{"formula": "a single Ir adatom on Ru(0001) under 1.5% of biaxial tension", "xc": "transition-state theory on RPBE with r2SCAN+rVV10's prefactor", "remark": "not checked against measurements", "surface-diffusion hop rate per path, lowest-barrier direction, 25 °C [s⁻¹]": 280, "surface-diffusion hop rate per path, lowest-barrier direction, 100 °C [s⁻¹]": 29000, "surface-diffusion hop rate per path, lowest-barrier direction, 250 °C [s⁻¹]": 5.5e+06, "surface-diffusion hop rate per path, lowest-barrier direction, 400 °C [s⁻¹]": 1e+08}
{"formula": "one extra H2O molecule (intact or dissociated into two OH groups) in amorphous In-Ga-Zn-O (In:Ga:Zn = 5:1:3)", "case": "at a site beside a void where it rests at charge 0 as two hydroxyls, with O bonded to In at 2.11 Å, Zn at 2.12 Å, In at 2.28 Å, and O bonded to Zn at 2.13 Å, In at 2.28 Å, Zn at 2.37 Å, Zn at 2.50 Å", "xc": "HSE06", "remark": "a learned potential made the glass; not checked against measurements, and a related check on crystals missed; one site in one model", "energy difference ΔE (two hydroxyls minus intact molecule) [eV]": -0.93}
{"formula": "homogeneous gas reaction in which SiF₄ and AlH(CH₃)₂ swap ligands to yield SiHF₃ and Al(CH₃)₂F", "xc": "PW6B95-D3(BJ)//ωB97X-D3(BJ)", "remark": "not checked against measurements", "ΔH_rxn at 298 K [kJ mol⁻¹]": -54.2}
{"formula": "Ir(CH₂CHCH₂)_ad → Ir(CH₂CCH₂)_ad + H_ad on IrSi (011) (Si-terminated, axes b < a < c)", "xc": "RPBE//rev-vdW-DF2", "remark": "the barrier may be too low, as DFT didn't follow the whole path", "activation energy (Ea) relative to the adsorbed reactant state [eV]": 1.49}
{"formula": "pristine molybdenum (110) substrate", "case": "surface Mo atom (bonded to 10 Mo, and to C of the adsorbate; level with the adsorbate-free surface's top heavy atom) beside intact adsorbed CO, 0.89 nm⁻² coverage", "xc": "r2SCAN+rVV10", "Mo-Mo bond length (min) [Å]": 2.69, "d_max(Mo–Mo) [Å]": 3.16, "Mo–C(ads) bond length [Å]": 1.96}
{"formula": "Ni2Al3", "sg": "P-3m1", "case": "Al vacancy, site of multiplicity 1 and symmetry -3m.", "xc": "PBEsol + dilute-defect thermodynamics with r2SCAN vibrations", "remark": "the same calculation in r2SCAN missed its lab check on diffusion in compounds", "base-10 logarithm of the equilibrium number of defects per lattice site at 400 °C in the stoichiometric compound": -21.7, "log₁₀ of the thermal-equilibrium defect concentration per lattice site at 400 °C for an 0.2 at.% Al excess": -22.4, "log₁₀ of the thermal-equilibrium defect concentration per lattice site at 400 °C for an 0.2 at.% Ni excess": -20.8}
{"formula": "rutile SnO₂", "case": "C(O), energetically preferred configuration in each charge state", "xc": "HSE06", "remark": "the supercell may bias an open shell's anisotropy; not checked against measurements", "rate of change of the formation energy with equibiaxial tensile strain in (001), charge -1, Fermi level at the top of the valence band [meV/%]": -122, "formation energy change per unit tensile strain under [100] uniaxial stress, q = -1, EF at the valence band maximum [meV/%]": -25}
{"formula": "the reaction cyclo[CH2CH2CH2CH2CH2CH]* → cyclo[CH2CH2CH2CH2CHCH]* + H* on Al-terminated γ-TiAl(110)", "xc": "r2SCAN+rVV10//rev-vdW-DF2", "remark": "the same calculation in rev-vdW-DF2 missed its lab check; the slab's lower magnetic state isn't used", "activation energy (Ea) relative to the adsorbed reactant state [eV]": 1.07}
{"formula": "diamond (C)", "case": "Ca(C), charge state -2, free-carrier scattering neglected, defect concentration 1 × 10²⁰ cm⁻³", "xc": "PBEsol (partly with r2SCAN force constants) + T-matrix and Boltzmann transport", "remark": "the same calculation in r2SCAN missed its lab check on dopants that give free carriers; from a small supercell, whose images affect the defect strongly", "kL (T = 300 K, boundary scattering length 20 nm) [W/(m K)]": 61.4, "kL (T = 300 K, boundary scattering length 100 nm) [W/(m K)]": 160, "kL (T = 300 K, boundary scattering length 1000 nm) [W/(m K)]": 298}
{"formula": "gaseous SiMeCl2", "case": "name: dichloro(methyl)silicon", "xc": "ωB97X-D3(BJ)", "Si–C distance [Å]": 1.865, "distance from the silicon centre to a ligand chlorine atom [Å]": 2.055, "∠C–Si–Cl [degrees]": 109, "θ_Cl-Si-Cl [degrees]": 108}
{"formula": "Y-substituted wurtzite AlN (16.7% cation-site substitution)", "case": "(0001) film, +3% epitaxial strain, one Al₄₀Y₈N₄₈ SQS supercell, single-domain state", "xc": "r2SCAN+rVV10", "remark": "this method missed its lab check", "piezoelectric charge constant d33,f of a clamped film, perpendicular to the film plane [pm/V]": 9.69}
{"formula": "the gas-phase reaction InEtCl2 → InHCl2 + C2H4", "xc": "CCSD(T)//PBE0-D3(BJ)", "remark": "not checked against measurements", "enthalpy of reaction at 298 K [kJ mol⁻¹]": 113.1}